crystal & space group & theory & result \\
\hline
MgBe8C3N2 & P-3m1 & r2SCAN & density 2.70 g/cm3; energy above the convex hull of competing phases 11 meV atom⁻¹; E$_{coh}$ 5.22 eV per atom \\
AgPdO2 & Pmmm & r2SCAN & density 7.50 g/cm3; energy above the convex hull of competing phases 38 meV atom⁻¹; E$_{coh}$ 3.56 eV per atom; density of states at the Fermi level 0.38 per eV per atom \\